{"compound": "m-HfO₂(010) sandwiched by Pt(111) electrodes", "system": "Pt atom (bonded to 9 Pt at 2.69 to 2.84 Å; 2.7 Å from the defect's centre; in the electrode's outer plane) at F on O's site (2.4 Å into the monoclinic HfO2(010) from the electrode's outer plane) in a stack", "method": "r2SCAN ΔSCF", "remark": "atoms' shifts narrowly missed their lab check; one small model of the interface", "Pt 4f BE shift vs. the mean BE inside the defect-free electrode [eV]": -0.15}